## amorphous Al2O3 at zero adsorbate coverage, top Al atom (originally bonded to 3 O) carrying 3 Cl and 1 py (the surface has 3 H on its O atoms; py = pyridine), 1.11 nm^2 surface supercell
r2SCAN+rVV10 results
remark: one patch of a glass that a learned potential made
QTAIM charge of the Al atom: 2.52 e
Q_Bader(ligands, total): -2.50 e
distance the Al atom is displaced outwards: 1.87 Å
shortest Al–surface bond length: 1.78 Å
residual coordination number of the Al atom to the surface: 1

## alpha-AlF3 (01-12) slab with one surplus AlF3 formula unit on the surface, added Al atom (originally bonded to 5 F) carrying 1 I (the surface has 1 F fewer), 1.92 nm^2 surface supercell
r2SCAN+rVV10 results
QTAIM charge of the Al atom: 2.55 e
distance the Al atom is displaced outwards: 0.05 Å
shortest Al–surface bond length: 1.84 Å
residual coordination number of the Al atom to the surface: 4

## Al on Mo's site in a stack of amorphous Al2O3 between Mo(110) electrodes, interface 1, electrode-side interfacial plane, coordination 3 Al + 10 Mo, 8.9×10^13 cm^-2
DFT (PBEsol) results
remark: one site in one model
aluminum Bader charge: 0.75 e